First-principles data

With r2SCAN with HSE06 band edges, we obtain for the point defect Na_C in 4H-SiC (substitutional site 2b, coordination number 4 with Si ligands, mean bond length at the site 1.88 Å) (remark: a lower state may be missing; such peaks were too low in GaN) an emission maximum assuming radiative hole capture by a center of charge +1 of 1.32 eV.

Calculations on BH* → B* + H* on F-precovered Ir(211) (14.6 F/nm²) (1.09 nm² of surface per periodic cell) with r2SCAN+rVV10//rev-vdW-DF2 (remark: the same calculation in rev-vdW-DF2 missed its lab check on clean surfaces' barriers; the layer has a lower arrangement that the search missed; the layer rearranges into a lower form than its reference; the clean surface's value is doubtful) yield an E_TS(covered) − E_TS(clean), both relative to the gas phase of 2.10 eV.